With DFT (PBEsol), we obtain for tetragonal BrI2Li2Na (I4/mmm, #139) (at 1 GPa) (remark: without LO-TO splitting) a highest zone-center phonon of 191 cm⁻¹.

Calculations on orthorhombic AsMgNi2P (Fmm2, #42) with r2SCAN meta-GGA yield a density of states within about 0.4 eV of the Fermi level of 0.438 states/eV per atom and a highest zone-centre vibration of the computed cell of 394.5 cm⁻¹.